DFT results

crystal  space group  method  result
Na6PdF8  Fm-3m  DFT (r2SCAN)  largest magnetic moment from the spin density integrated over an atomic sphere 1.39 Bohr magnetons
Au₂GeS₃  Cmc2₁, no. 36  r2SCAN+rVV10 shifted to the HSE06 gap  n_∞ 2.64; optical permittivity ε_opt 6.96; refractive index at 589 nm 2.91; long-wavelength Δn 0.226; birefringence value (Δn) at λ = 589 nm 0.219; absorption threshold for vertical transitions at α = 1 μm⁻¹ 2.19 eV
NaBaGaSe3  Pnma  r2SCAN+rVV10  hole effective mass along c 0.21 m_e; hole effective mass along the b axis 3.0 m_e
YNi12B6  R-3m  DFT (r2SCAN)  mean atomic volume 9.9 Å³/atom